Simulation summary

We ran r2SCAN on the (10-10) facet of Y3RhAl3Sn2 intermetallic [P-62m] (film thickness 6.2 Å) and found that its work function is 3.65 eV. We ran r2SCAN+D3(BJ)-ATM on calcium silver bismuth antimonide (Ca4Ag4Bi3Sb) [Pm] and found that its ΔHf is -0.69 eV per atom. When SrPt2Si [P6222] is calculated with r2SCAN, the density of electronic states g(E) within roughly 0.4 eV on either side of the Fermi level is 0.352 states/eV per atom. We ran HSE06 on a neutral lithium-on-barium antisite (Li(Ba)) (site 1 of 2) in lithium barium niobium oxide (LiBa3Nb2O9) [P-3m1] (45-atom simulation cell) and found that its density of electronic states g(E) within roughly 0.4 eV on either side of the Fermi level is 0.505 states/eV per atom. When the (110) facet of RhAu4 intermetallic [I4/m] (film thickness 13.5 Å) is calculated with r2SCAN, the average nearest-neighbor distance ⟨dNN⟩ is 2.795 Å, the z_max − z_min of the slab's atomic positions is 12.38 Å and the minimum nearest-neighbour distance is 2.745 Å. We ran r2SCAN-L on a neutral interstitial hydrogen atom (H(i)) in zirconium ruthenium germanide (Zr2RuGe2) [P4/mbm] (30-atom simulation cell) and found that its density of electronic states g(E) within roughly 0.4 eV on either side of the Fermi level is 0.385 states/eV per atom. When substitutional arsenic on the indium site (As(In)) in φ-AgIn2 [I4/mcm] (1 out of 16) is calculated with HSEsol, the density of electronic states g(E) within roughly 0.4 eV on either side of the Fermi level is 0.304 states/eV per atom. We ran TM on substitutional nickel on the mercury site (Ni(Hg)) in hexagonal mercury oxide (1 out of 12) (remark: doubtful: it includes the strain energy of another functional's geometry) and found that its substitution energy E_sub is -0.02 eV. When substitutional gold on the antimony site (Au(Sb)) (5-fold site) in orthorhombic antimony(III) sulfide (1 out of 16) is calculated with HSE06 (remark: doubtful: it includes the strain energy of another functional's geometry), the substitution energy E_sub is 1.84 eV. When a sheet of GeSbTe3 [P21/m] (1L nanosheet) is calculated with r2SCAN, the density of electronic states g(E) within roughly 0.2 eV on either side of the Fermi level is 0.487 states/eV per atom. When the (10-10) facet of Ba2Mg6Sn3 intermetallic [P-62m] (film thickness 22.7 Å) is calculated with PBEsol, the density of electronic states g(E) within roughly 0.2 eV on either side of the Fermi level is 0.375 states/eV per atom. We ran HSE12s on the (010) facet of zirconium ruthenium palladium silicide (Zr2Ru3PdSi3) [Amm2] (film thickness 10.9 Å) and found that its density of electronic states g(E) within roughly 0.2 eV on either side of the Fermi level is 0.472 states/eV per atom. We ran HSE06 on hafnium zirconium cobalt antimonide (Hf3Zr3CoSb2) [P-62m] and found that its density of electronic states g(E) within roughly 0.4 eV on either side of the Fermi level is 0.535 states/eV per atom. When a neutral yttrium-on-aluminum antisite (Y(Al)) in YPd2Al intermetallic [P63/mmc] (32-atom simulation cell, with respect to the elemental phases) is calculated with rMS-RPBEl (remark: doubtful: it includes the strain energy of another functional's geometry), the formation energy E_f is 1.15 eV. When MgGa3 intermetallic [Pm-3m] is calculated with PBEsol, the density of electronic states g(E) within roughly 0.2 eV on either side of the Fermi level is 0.352 states/eV per atom and the ⟨vF⟩ is 12.52 10⁵ m/s. We ran HSE12s on the (110) facet of Mg4MnPd5 intermetallic [P4/mmm] (film thickness 8.5 Å) (remark: not the ground state) and found that its theoretical electronic band gap is 0.00 eV.